Simulation summary

Calculations on HfZrSi (Ima2) with PET-OMat-S (machine-learned potential) yield a lowest optical phonon at the zone centre (negative if imaginary) of 103.7 cm⁻¹.